## an O vacancy near the interface of amorphous HfO2 on amorphous SiO2, 0.8 Å into the amorphous SiO2 from interface 1
r²SCAN results
remark: one site in one model; a metastable level in HSE06; a nearby site is lower; a lower state of another sort isn't counted; the same calculation in HSE06 missed its lab check
Fermi level above the amorphous HfO2 VBM at which charge states +2 and +1 have equal formation energy: 1.64 eV